We ran r2SCAN on cubic Laves phase Ir2Y and found that its E_ads of NH3 (r2SCAN) is -1.27 eV and its r²SCAN relative adsorption energy ΔΔE_ads(H2O − NH3) is 0.034 eV.

We ran r2SCAN on Cu2PrSi (space group Cmcm) and found that its E_ads of NH3 (r2SCAN) is -0.91 eV and its r²SCAN relative adsorption energy ΔΔE_ads(H2O − NH3) is 0.029 eV.

We ran r2SCAN on the (010) facet of calcium iridate (space group Pnma) (slab: large) and found that its E_ads of NH3 (r2SCAN) is -1.82 eV.

When Ba3Cu4Sb4 (space group C2/m) is calculated with r2SCAN, the E_ads of NH3 (r2SCAN) is -0.78 eV and the r²SCAN relative adsorption energy ΔΔE_ads(H2O − NH3) is -0.204 eV.

When the (001) facet of LTT La2NiO4 (slab: large) is calculated with r2SCAN, the E_ads of NH3 (r2SCAN) is -0.67 eV.

When the (010) facet of barium metatantalate (space group Pbam) is calculated with r2SCAN, the E_ads of NH3 (r2SCAN) is -0.87 eV.

When ScW2 (space group Fd-3m) is calculated with r2SCAN (remark: −1.42 eV on another face), the E_ads of NH3 (r2SCAN) is -1.16 eV.

When ScMgIr2 (space group P4/mmm) is calculated with r2SCAN, the E_ads of NH3 (r2SCAN) is -0.98 eV.

When the (10-11) facet of Al2MgSi2 (space group P-3m1) (slab: large) is calculated with r2SCAN, the E_ads of NH3 (r2SCAN) is -1.06 eV.